[DFT-r2SCAN] Cd3IrO6 (space group Ia-3), transition: Néel: energy of the spin-disordered state relative to the magnetically ordered state = 53 meV per spin, ratio of spin-disordered to spin-ordered local moment magnitude = 103 %, pressure change ΔP induced by magnetic disorder = 0.2 GPa
[r2SCAN+U] Fe2VO5 (space group C2/c), transition: Néel: energy of the spin-disordered state relative to the magnetically ordered state = 51 meV per spin, ratio of spin-disordered to spin-ordered local moment magnitude = 100 %, pressure change ΔP induced by magnetic disorder = 0.5 GPa